Calculated properties

Q: What does LDA give for Ba3MoO6 (space group C2/m) (remark: doubtful: it includes the strain energy of another functional's geometry)?
A: The E_f is -2.87 eV per atom.

Task: estimate the LDA result for ZrCo5 (space group F-43m) (remark: doubtful: it includes the strain energy of another functional's geometry).
Answer: E_f -0.16 eV per atom